Simulation summary

ScCu₆O₈ (scandium copper oxide) (#225), neutral oxygen monovacancy, 30-atom supercell, elemental reference states | DFT-LDA (remark: doubtful: it includes the strain energy of another functional's geometry) | energy of formation 2.60 eV
Sb₁₀Se₃ (#166), neutral selenium monovacancy (3-fold site), 52-atom simulation cell, Sb-rich chemical potentials | r2SCAN+D3(BJ)-ATM (remark: doubtful: it includes the strain energy of another functional's geometry) | energy of formation 1.47 eV
Mg₆SiO₈ (#225), neutral silicon on the magnesium site, 60-atom supercell, elemental reference states | DFT-LDA (remark: doubtful: it includes the strain energy of another functional's geometry) | energy of formation 5.65 eV
α-UB₂C, neutral carbon on the boron site, 32-atom supercell, elemental reference states | r2SCAN meta-GGA | energy of formation 1.16 eV
portlandite CaH₂O₂, neutral interstitial oxygen, 45-atom supercell, elemental reference states | DFT-LDA (remark: doubtful: it includes the strain energy of another functional's geometry) | energy of formation 0.42 eV
Fe₂AlSi (iron aluminum silicide) (#221), neutral iron monovacancy, 32-atom supercell, elemental reference states | AM05 (remark: doubtful: it includes the strain energy of another functional's geometry) | energy of formation 1.90 eV
ordered In₀.₇₅Al₀.₂₅As (#8), neutral indium on the arsenic site (site 4 of 8), 48-atom supercell, elemental reference states | r2SCAN meta-GGA | energy of formation 2.38 eV
KCd2F5 (Immm), neutral Cd vacancy, 32-atom cell, from the pure elements | SevenNet-0+D3(BJ) (machine-learned potential) | energy of formation 6.41 eV
LaSe₂ (lanthanum diselenide) (#12), neutral copper interstitial, 24-atom simulation cell, Se-rich chemical potentials | HSE06 hybrid DFT (remark: doubtful: it includes the strain energy of another functional's geometry) | energy of formation 1.82 eV
Sc4AgGa2Al (R-3m), neutral Ag vacancy, 32-atom cell, from the pure elements | mBEEF (remark: doubtful: it includes the strain energy of another functional's geometry) | energy of formation 1.25 eV
ordered Ga₀.₈₇₅Al₀.₁₂₅As₀.₁₂₅Sb₀.₈₇₅ (#160), neutral aluminum on the antimony site (site 7 of 7), 48-atom supercell, elemental reference states | SevenNet-l3i5 (machine-learned potential) | energy of formation 0.67 eV
ordered Sr₀.₅Ca₀.₅Bi₃ (#123), neutral bismuth on the calcium site, 32-atom supercell, elemental reference states | MACE-MPA-0 (machine-learned potential) | energy of formation 2.38 eV
Ba₃SnS₄ (barium tin sulfide) (#25), neutral sulfur monovacancy (next to 5 Ba and 1 Sn), 32-atom supercell, elemental reference states | HSE06 hybrid DFT (remark: doubtful: it includes the strain energy of another functional's geometry) | energy of formation 3.85 eV
Ta₂Mo₃CrC₆ (tantalum molybdenum chromium carbide) (#156), neutral molybdenum monovacancy (site 2 of 3), 48-atom supercell, elemental reference states | r2SCAN-L (remark: doubtful: it includes the strain energy of another functional's geometry) | energy of formation 5.44 eV
CdHgSeTe (R3m), neutral Cd vacancy, 28-atom cell, from the pure elements | PET-MAD-S 1.6 (machine-learned potential) | energy of formation 2.51 eV
Ba₂IrO₆ (barium iridium oxide) (#225), neutral barium monovacancy, 72-atom supercell, elemental reference states | r2SCAN+SOC (remark: doubtful: it includes the strain energy of another functional's geometry) | energy of formation 9.06 eV
Ga3AlSe2S2 (P3m1), neutral Ga-on-Al antisite, 32-atom cell, from the pure elements | DFT-LDA (remark: doubtful: it includes the strain energy of another functional's geometry) | energy of formation 0.48 eV
InGa₆As₄Sb₃ (#1), neutral arsenic monovacancy (site 1 of 4), 28-atom supercell, elemental reference states | optB88-vdW (remark: doubtful: it includes the strain energy of another functional's geometry) | energy of formation 2.35 eV
ordered CdS₀.₇₅Se₀.₂₅ (#115), neutral selenium monovacancy, 32-atom supercell, elemental reference states | r2SCAN+D4 | energy of formation 3.07 eV
Sr₂Ag₃Zn₄Sn intermetallic (#115), neutral strontium monovacancy, 30-atom supercell, elemental reference states | PET-OMAD-S (machine-learned potential) | energy of formation 2.89 eV
Zr₃ZnN (zirconium zinc nitride) (#63), neutral zirconium monovacancy (15-fold site), 30-atom supercell, elemental reference states | BEEF-vdW (remark: doubtful: it includes the strain energy of another functional's geometry) | energy of formation 3.19 eV
BaAuIn₂Ge (barium gold indium germanide) (#107), neutral indium monovacancy, 25-atom supercell, elemental reference states | r2SCAN+SOC (remark: doubtful: it includes the strain energy of another functional's geometry) | energy of formation 0.89 eV
Sc₂MnAgC (scandium manganese silver carbide) (#123), neutral silver monovacancy, 30-atom supercell, elemental reference states | DFT (PBEsol) (remark: not the ground state; doubtful: the cells may be in different spin or electronic states, so their differences needn't come from the stated change) | energy of formation 1.42 eV
Sr₃Ag₂ intermetallic (#148), neutral silver monovacancy, 30-atom simulation cell, Ag-rich chemical potentials | r2SCAN meta-GGA | energy of formation 0.76 eV